Computed values

We ran r²SCAN+rVV10 on BaS6Sb2Sn (C2/c) and found that its D_calc is 4.25 g cm⁻³, its decomposition energy (negative if stable) is 43 meV atom⁻¹ and its cohesive energy per atom is 3.80 eV/atom.
When Si2SmTc2 (I4/mmm) is calculated with r2SCAN, the D_calc is 7.65 g cm⁻³, the decomposition energy (negative if stable) is 33 meV atom⁻¹ and the Fermi-level density of states is 0.86 per eV per atom.
When B3Ga7 (Im-3) is calculated with r2SCAN, the D_calc is 5.58 g cm⁻³, the cohesive energy per atom is 3.61 eV/atom and the Fermi-level density of states is 0.463 per eV per atom.
When Ga5Ge2 (P21/c) is calculated with r2SCAN, the D_calc is 5.12 g cm⁻³, the decomposition energy (negative if stable) is 16 meV atom⁻¹ and the cohesive energy per atom is 3.12 eV/atom.
We ran r2SCAN on Mg3B2N4 (R-3m) and found that its D_calc is 2.12 g cm⁻³, its decomposition energy (negative if stable) is 145 meV atom⁻¹ and its cohesive energy per atom is 5.05 eV/atom.
We ran r2SCAN on BaGe2HgO6 (P42/n) and found that its D_calc is 5.55 g cm⁻³, its decomposition energy (negative if stable) is 99 meV atom⁻¹ and its cohesive energy per atom is 4.52 eV/atom.
We ran r²SCAN+rVV10 on GaInS (Cmcm) and found that its D_calc is 5.20 g cm⁻³, its decomposition energy (negative if stable) is 158 meV atom⁻¹, its cohesive energy per atom is 3.28 eV/atom and its Fermi-level density of states is 0.23 per eV per atom.
When MoO6Zn3 (P31m) is calculated with r2SCAN, the D_calc is 4.35 g cm⁻³, the decomposition energy (negative if stable) is 147 meV atom⁻¹ and the cohesive energy per atom is 4.41 eV/atom.
When K3Nb2O9Os (P-3m1) is calculated with r2SCAN, the D_calc is 5.68 g cm⁻³, the decomposition energy (negative if stable) is 1 meV atom⁻¹ and the cohesive energy per atom is 5.62 eV/atom.
When La2WO5(O2) (P1) is calculated with r²SCAN+rVV10, the D_calc is 6.84 g cm⁻³, the decomposition energy (negative if stable) is 61 meV atom⁻¹ and the cohesive energy per atom is 6.61 eV/atom.
When Ca2MgP2 (Cmc21) is calculated with r2SCAN, the D_calc is 2.35 g cm⁻³, the decomposition energy (negative if stable) is -9 meV atom⁻¹ and the cohesive energy per atom is 3.78 eV/atom.
When MoNb2O7 (P21/c) is calculated with r²SCAN+rVV10, the D_calc is 5.57 g cm⁻³, the decomposition energy (negative if stable) is 11 meV atom⁻¹, the cohesive energy per atom is 6.64 eV/atom and the Fermi-level density of states is 0.07 per eV per atom.
We ran r2SCAN on YFeSi (Pnma) and found that its D_calc is 5.31 g cm⁻³, its decomposition energy (negative if stable) is 79 meV atom⁻¹, its cohesive energy per atom is 5.01 eV/atom and its Fermi-level density of states is 0.39 per eV per atom.
When InMo2Se6V (P3m1) is calculated with r2SCAN, the D_calc is 6.21 g cm⁻³, the decomposition energy (negative if stable) is 99 meV atom⁻¹, the cohesive energy per atom is 4.05 eV/atom and the Fermi-level density of states is 0.20 per eV per atom.
When Mn2SiTa (Fm-3m) is calculated with r2SCAN, the D_calc is 10.69 g cm⁻³, the decomposition energy (negative if stable) is 171 meV atom⁻¹, the cohesive energy per atom is 5.04 eV/atom and the Fermi-level density of states is 0.67 per eV per atom.
When Ca2RhSi (Cc) is calculated with r2SCAN, the D_calc is 3.70 g cm⁻³, the decomposition energy (negative if stable) is 23 meV atom⁻¹, the cohesive energy per atom is 4.25 eV/atom and the Fermi-level density of states is 0.48 per eV per atom.